First-principles data

Task: estimate the PBEsol result for Ta3SbO8F4 (Fmmm) (remark: doubtful: the cell and its end members may not have kept one structure).
Answer: ΔH<sub>mix</sub> relative to TaO<sub>2</sub>F (P42/mmc) and SbO<sub>2</sub>F (P42/mmc) -33.36 meV atom⁻¹